## tungsten (W) (Im3̄m, #229), argon atoms randomly occupying tungsten lattice sites, c = 3.0/100 per lattice site, no phonons, direction-averaged
r²SCAN + Kubo-Greenwood on PBEsol geometries results
remark: spin-orbit coupling, which is left out, would probably raise it
residual electrical resistivity: 41.5 μΩ cm
residual resistivity per unit defect concentration: 14 μΩ cm per % of sites

## calcium disilicide (CaSi₂) (R3̄m, #166), antisite mixing between the sublattices, S_LRO = 0.75, versus 1 for the ordered crystal and 0 for random site occupancy, static ions, orientational average
LDA + Kubo-Greenwood on PBEsol geometries results
remark: not checked against measurements; the true value may be far higher, owing to localization; functionals differ widely on it; the lattice partly rebuilt itself on relaxing
residual electrical resistivity: 556 μΩ cm

## copper dialuminide (CuAl₂) (I4/mcm, #140), phosphorus atoms randomly occupying aluminum lattice sites, 11.9 defects per 100 lattice sites, i.e. 18% of the Al sublattice, static lattice, directionally averaged
PBEsol + Kubo-Greenwood results
remark: many defects may have changed form on relaxing; not fully relaxed
residual electrical resistivity: 61.1 μΩ cm
residual resistivity per unit defect concentration: 5.1 μΩ cm per % of sites

## zirconium trialuminide (Al₃Zr) (I4/mmm, #139), chlorine atoms randomly occupying zirconium lattice sites, D0_23 structure, 5.8 defects per 100 lattice sites, i.e. 23% of the Zr sublattice, static lattice, orientationally averaged
LDA + Kubo-Greenwood on PBEsol geometries results
remark: many defects may have changed form on relaxing
residual electrical resistivity: 180 μΩ cm
residual resistivity per unit defect concentration: 31 μΩ cm per % of sites

## VSi2 (P6222), antisite disorder, long-range order parameter 0.76, where 1 is ordered and 0 random, begun with parallel moments, atoms at rest, averaged over directions, two spin channels in parallel
r²SCAN + Kubo-Greenwood on PBEsol geometries results
remark: not checked against measurements; spin mixing could raise it; the host has few or slow carriers, so it may be off severalfold; this functional tends to overestimate metals' moments
residual electrical resistivity: 215 μΩ cm

## nickel monosilicide (NiSi) (Pnma, #62), fluorine atoms randomly occupying silicon lattice sites, 3.1 defects per 100 lattice sites, i.e. 6% of the Si sublattice, static lattice, directionally averaged
r²SCAN + Kubo-Greenwood on PBEsol geometries results
remark: a cell changed shape, which a film might not allow
residual electrical resistivity: 86.3 μΩ cm
residual resistivity per unit defect concentration: 28 μΩ cm per % of sites

## copper (Cu) (Fm3̄m, #225), molybdenum atoms randomly occupying copper lattice sites, concentration of 12.0 per 100 lattice sites, magnetic moments initialized parallel, no lattice vibrations, isotropic average, spin-up and spin-down channels conducting in parallel
r²SCAN + Kubo-Greenwood on PBEsol geometries results
remark: spin mixing could raise it; this functional tends to overestimate metals' moments; relaxed without spin
residual electrical resistivity: 137 μΩ cm
residual resistivity per unit defect concentration: 11 μΩ cm per % of sites

## tantalum metal (Ta) (Im3̄m, #229), titanium atoms randomly occupying tantalum lattice sites, c = 25.0/100 per lattice site, no phonons, direction-averaged
r²SCAN + Kubo-Greenwood on PBEsol geometries results
remark: spin-orbit coupling, which is left out, would probably raise it
residual electrical resistivity: 15.2 μΩ cm
residual resistivity per unit defect concentration: 0.61 μΩ cm per % of sites